Calculated properties

Crystal; Symmetry; System; experiment; Method; Result
vacancy-ordered double perovskite Cs2SnBr6; Fm-3m; (111) surface, 12.5 Å film; -; HSE06@PBE; theoretical direct band gap 2.706 eV
face-centered cubic cobalt metal (111); -; 12.2 Å thick film; Co (fcc, Fm-3m): work function = 5 eV; DFT (PBE); workfunction 5.0 eV